{"formula": "Ni₄Au₂Si₇ (001) surface", "sg": "C2/m", "case": "14.9 Å thick layer", "xc": "r2SCAN", "electron work function [eV]": 4.92}
{"formula": "Rb2Li2PbO4", "sg": "C2/m", "case": "(010) surface, 5.1 Å film", "xc": "HSE06", "electron work function [eV]": 3.61}